Calculated properties

am-InGaZnO4, O atom (bonded to 2 In and 1 Ga; 2.82 Å from the defect) at an O vacancy (charge +2; the missing O was bonded to 1 In, 1 Ga and 1 Zn; nearest metals In at 1.7 Å, Zn at 2.1 Å, Zn at 3.0 Å, Ga at 3.1 Å and Ga at 3.4 Å) | HSE06 on r²SCAN geometries (remark: such values missed their lab check; a learned potential made the glass; includes a lasting rearrangement of the glass) | quadrupole coupling C_Q of ¹⁷O: 2.70 MHz